First-principles data

| crystal | system | theory | remark | shortest Pt–Pt bond [Å] | max. Pt-Pt bond distance [Å] | d(Pt–C_ads) [Å] |
|---|---|---|---|---|---|---|
| uncovered (111) face of platinum | surface Pt atom (bonded to 9 Pt, and to C of the adsorbate; 0.2 Å above the adsorbate-free surface's top heavy atom; one of 2 alike) beside reacted GaMe3 (split into CH3Ga (on Pt) and 2 × CH3 (on Pt)), areal coverage of 0.94 per square nanometer | r²SCAN+rVV10 | other products may be lower | 2.76 | 2.93 | 2.06 |